Simulation summary

InAl₃As₃Sb (space group Pm, no. 6), Zn_Al defect (next to 4 As), site fraction 1/12; optPBE-vdW (remark: doubtful: it includes the strain energy of another functional's geometry); substitution energy 0.96 eV